DFT results

| Formula | Case | Theory | Remark | F binding energy (positive if bound) relative to interstitial F 4.7 Å into amorphous Si3N4, Fermi level at the VBM of GaN [eV] | Energy gained by binding F, relative to interstitial F 4.7 Å into a-Si3N4, for EF at the centre of the GaN gap [eV] | F binding energy (positive if bound) relative to interstitial F 4.7 Å into amorphous Si3N4, Fermi level at the CBM of GaN [eV] |
|---|---|---|---|---|---|---|
| nitrogen vacancy with an added fluorine atom near the interface of Si3N4 deposited on the polar faces of GaN | 3.4 Å into the amorphous Si3N4 from interface 1, the Ga face, (0001), of GaN against Si3N4 | hybrid DFT (HSE06) | one site in one model; not checked against measurements | 5.75 | 2.54 | 1.08 |